Q: What does SevenNet-0 (machine-learned potential) give for NaHfZr2O6 [Cm] (remark: doubtful: the cell and its end members may not have kept one structure)?
A: The energy of mixing from NaZr3O6 and NaHf3O6 in the Cm structure is -7.893 meV/atom.